Calculations on the etch step (*NH)3SiF + HF(g) + H2O(g) → (*NH)2SiF2 + *NH2 + H2O(g) (HF breaking the Si-N back bond, with H2O as the proton's relay; NH in place of three of the site's O neighbours) on α-cristobalite SiO$_{2}$(101) with a single-silanol density of 4.9 × 10^14 cm⁻² (lateral cell area of 1.63 nm²) with HSE06-D3(BJ)//r²SCAN+rVV10 (remark: r2SCAN+rVV10 missed its lab check on barriers; a lower path may exist) yield an activation barrier (from the adsorbed state) of 1.33 eV, a transition-state energy (relative to the separated reactants) of 0.10 eV and a reverse barrier (from an intermediate) of 1.18 eV.

Calculations on interstitial H (charge -1; with two electrons trapped on metals) in amorphous InGaZnO4 (cooled at 3 K/ps) with r2SCAN (remark: not checked against measurements; a learned potential made the glass; without the cell's charged background, about 0.2 eV higher per unit of positive charge; with the core hole its sign may differ; some sites may ionize in a larger cell; some sites aren't minima in HSE06; most sites include a lasting rearrangement of the glass; most sites are probably less stable than at charge +1) yield an initial-state O 1s binding-energy shift (averaged over the O other than a hydroxyl's within 4 Å of the defect, relative to the same atoms without it, mean over 28 sites) of -0.03 eV, an initial-state O 1s binding-energy shift (averaged over the O other than a hydroxyl's within 4 Å of the defect, relative to the same atoms without it, lowest of 28 sites) of -0.32 eV and an initial-state O 1s binding-energy shift (averaged over the O other than a hydroxyl's within 4 Å of the defect, relative to the same atoms without it, highest of 28 sites) of 0.28 eV.

With rev-vdW-DF2, we obtain for the reaction SiBrI* → SiI* + Br* on Si-terminated hexagonal MoSi2(10-11) a Br-Si distance in the transition state (breaking bond) of 2.52 Å, a magnitude of the transition state's imaginary frequency (rigid slab) of 14 cm-1, a net Bader charge on the adsorbate in the transition state of -0.37 e and a zero-point correction to the forward barrier of -0.01 eV.

With r2SCAN, we obtain for the Hf$_\text{Al}$-C$_\text{O}$ associate in alpha-Al$_{2}$O$_{3}$ [R$\bar{3}$c, No. 167] (charge +1, C1 symmetry, atom: the defect's C, with 1 O, 3 Al and 1 Hf as neighbours) a single-atom (Einstein) wavenumber (stiffest axis, with all other atoms held) of 837 cm-1, a single-atom (Einstein) wavenumber (middle axis, with all other atoms held) of 736 cm-1 and a single-atom (Einstein) wavenumber (softest axis, with all other atoms held) of 550 cm-1.

With ωB97M-V//ωB97X-D3(BJ), we obtain for the gas-phase dissociation AlCl3(thf) → AlCl2(thf) + Cl (thf: tetrahydrofuran) (remark: not checked against measurements) a bond dissociation energy at 0 K of 5.50 eV.

Calculations on a Si atom (bonded to 3 Si at 2.34 to 2.39 Å; 0.0 Å from the defect's centre; 1.1 Å into the Si from the interface) at a Si dangling bond (backed by three Si, a centre of the Pb family) (charge 0; spin moment 1 μB; 1.1 Å into the Si from the interface) in a stack of structural model 2 of SiO$_{2}$ on (001)-oriented Si with HSE06 (remark: one small model of the interface) yield an intrinsic-atomic-orbital (IAO) charge of Si (ground state) of -0.10 e.

Calculations on one CO molecule in phosphosilicate glass (PSG) with P:Si = 1:8 (Si$_{32}$P$_{4}$O$_{74}$ model) (most favorable site in one cell, center to nearest glass atom 2.76 Å before insertion, shortest contact after insertion 2.68 Å for C–O) with PBE0-D3(BJ) on r²SCAN+rVV10 geometries (remark: not checked against measurements; the glass is a bond-switching model) yield a solution energy (from the free gas, negative if bound) of -0.24 eV.

Calculations on the gas-phase dissociation MoOCl(NMe2) → MoCl(NMe2) + O with ωB97M-V//ωB97X-D3(BJ) (remark: not checked against measurements; a ground state's spin is unsure) yield a bond dissociation energy at 0 K of 6.44 eV.

With rev-vdW-DF2//r²SCAN+rVV10, we obtain for EtI adsorbed on bare Cu2O(111) (0.81 intact molecules per nm²) (remark: not checked against measurements) an adsorption energy (negative if bound) of -1.15 eV.

With ωB97M-V//ωB97X-D3(BJ), we obtain for the gas-phase dissociation GaCl2(OiPr)⁻ → GaCl2 + OiPr⁻ (remark: not checked against measurements) a dissociation energy at 0 K of 3.49 eV.

With HSE06 on r²SCAN+rVV10 geometries, we obtain for a free-standing (110) film of 6 cation layers cut from tetragonal (P42/nmc) Hf0.5Zr0.5O2 (indexed on a 3.6 × 3.6 × 5.2 Å cell, Hf and Zr in alternate planes, at -3% biaxial strain, bare) (remark: not checked against measurements; it may have no barrier to the lower form; only metastable; the k-mesh can miss a band edge) an ionisation energy (mean of both faces) of 8.59 eV, an electron affinity (mean of both faces) of 3.34 eV and a calculated band gap (counting any surface states) of 5.25 eV.

Calculations on the gas-phase dissociative electron attachment e⁻ + IrO2F2 → IrO2F⁻ + F with ωB97M-V//ωB97X-D3(BJ) (remark: not checked against measurements) yield a thermochemical threshold energy at 0 K of -0.65 eV.